Simulation summary

compound & space group & case & method & remark & result \\
\hline
β-CSi & - & interstitial titanium (Ti$_\text{i}$), charge +4, no free-carrier scattering, 1e20 defects/cm³ & PBEsol (partly with r2SCAN force constants) + T-matrix and Boltzmann transport & the same calculation in r2SCAN missed its lab check on dopants that give free carriers; the defect's scattering is probably a little low; from a small supercell, whose images affect the defect strongly & average phonon-defect scattering rate at 2 THz due to force-constant changes only 0.14 ns⁻¹; average phonon-defect scattering rate at 3 THz due to force-constant changes only 0.84 ns⁻¹; average phonon-defect scattering rate at 4 THz due to force-constant changes only 3.2 ns⁻¹; average phonon-defect scattering rate at 6 THz due to force-constant changes only 26 ns⁻¹; average phonon-defect scattering rate at 8 THz due to force-constant changes only 180 ns⁻¹; average phonon-defect scattering rate at 12 THz due to force-constant changes only 240 ns⁻¹ \\
cubic BAs & F-43m & Cl on As's site, neutral, 2 unpaired electrons, 1e20 defects/cm³ & r2SCAN + T-matrix and Boltzmann transport & this method missed its lab check; leaves out scattering by the defect's spin or reorientation & average phonon-defect scattering rate at 1.5 THz due to force-constant changes only 0.72 ns⁻¹; average phonon-defect scattering rate at 2 THz due to force-constant changes only 3.0 ns⁻¹; average phonon-defect scattering rate at 3 THz due to force-constant changes only 51 ns⁻¹; average phonon-defect scattering rate at 4 THz due to force-constant changes only 110 ns⁻¹; average phonon-defect scattering rate at 6 THz due to force-constant changes only 60 ns⁻¹; average phonon-defect scattering rate at 8 THz due to force-constant changes only 66 ns⁻¹ \\
indium phosphide (InP) & - & interstitial nickel (Ni$_\text{i}$), neutral, 1e20 defects/cm³ & HSE06 (partly with r2SCAN force constants) + T-matrix and Boltzmann transport & the same calculation in r2SCAN missed its lab check; rough, as an atom is too loosely held to be harmonic & average phonon-defect scattering rate at 0.5 THz due to force-constant changes only 0.018 ns⁻¹; average phonon-defect scattering rate at 1 THz due to force-constant changes only 0.63 ns⁻¹; average phonon-defect scattering rate at 1.5 THz due to force-constant changes only 15 ns⁻¹; average phonon-defect scattering rate at 2 THz due to force-constant changes only 51 ns⁻¹; average phonon-defect scattering rate at 3 THz due to force-constant changes only 30 ns⁻¹ \\
aluminum nitride (AlN) & - & gold incorporated on the aluminum sublattice (AuAl), charge -2, no free-carrier scattering, 1e20 defects/cm³ & PBEsol (partly with r2SCAN force constants) + T-matrix and Boltzmann transport & the same calculation in r2SCAN missed its lab check on dopants that give free carriers; the defect's scattering is probably a little low; from a small supercell, whose images affect the defect strongly; rough, as an atom is too loosely held to be harmonic & average phonon-defect scattering rate at 2 THz due to force-constant changes only 2.2 ns⁻¹; average phonon-defect scattering rate at 3 THz due to force-constant changes only 15 ns⁻¹; average phonon-defect scattering rate at 4 THz due to force-constant changes only 24 ns⁻¹; average phonon-defect scattering rate at 6 THz due to force-constant changes only 110 ns⁻¹; average phonon-defect scattering rate at 8 THz due to force-constant changes only 150 ns⁻¹; average phonon-defect scattering rate at 12 THz due to force-constant changes only 150 ns⁻¹ \\